Simulation summary

r²SCAN gives an O atom (bonded to 1 In and 2 Zn; 2.26 Å from the defect) at an O vacancy (charge +2; the missing O was bonded to 1 In, 1 Ga and 2 Zn; nearest metals Zn at 2.1 Å, In at 2.2 Å, Zn at 2.3 Å, Ga at 2.6 Å and Ga at 3.6 Å) in a-InGaZnO4 (cooling rate 3 K/ps) (remark: such values missed their lab check; a learned potential made the glass; includes a lasting rearrangement of the glass) a ¹⁷O C_Q of 4.90 MHz and an asymmetry parameter of the nuclear quadrupole interaction of 0.23.